When K4Au8Ga (space group C2/m) is calculated with DFT-r2SCAN, the theoretical density is 9.15 g/cm³, the decomposition energy (negative if stable) is -28 meV/atom, the E_coh per atom is 2.97 eV atom⁻¹ and the density of states at the Fermi energy is 0.23 per eV per atom.
We ran DFT-r2SCAN on Ac2HgZn (space group Fm-3m) and found that its theoretical density is 9.51 g/cm³, its decomposition energy (negative if stable) is 13 meV/atom, its E_coh per atom is 2.65 eV atom⁻¹ and its density of states at the Fermi energy is 1.01 per eV per atom.
We ran DFT-r2SCAN on Zr30Sn18Si5Sb (space group R-3m) and found that its theoretical density is 7.35 g/cm³, its decomposition energy (negative if stable) is 2 meV/atom, its E_coh per atom is 5.49 eV atom⁻¹ and its density of states at the Fermi energy is 0.46 per eV per atom.
We ran DFT-PBEsol on IrZn4 (space group I4/m) and found that its theoretical density is 11.09 g/cm³, its decomposition energy (negative if stable) is 36 meV/atom and its density of states at the Fermi energy is 0.32 per eV per atom.